chd adsorbed on Ru(0001) precovered with 1.9 chd per nm², 1.59 nm² cell, chd: 1,3-cyclohexadiene; optB88-vdW//rev-vdW-DF2 (remark: the same calculation in rev-vdW-DF2 missed its lab check on clean surfaces; the clean surface's cell may differ in width); shift in adsorption energy vs. the clean surface (positive if weaker) 0.40 eV